Computed values

formula, symmetry, method, remark, maximum zone-center phonon frequency (no LO-TO splitting) [1/cm]
Li2BrI, I-42d, LDA, without LO-TO splitting, 392
SnZn3Y4, No. 166, PBEsol, without LO-TO splitting, 170